DFT results

compound	system	theory	remark	ΔE(molecule → 2 OH) [eV]
one extra water molecule, undissociated or as two hydroxyl groups, in amorphous Ga-Zn oxide with Ga:Zn = 1:2	averaged over void-adjacent sites	HSE06	a learned potential made the glass; not checked against measurements, and a related check on crystals missed	-0.43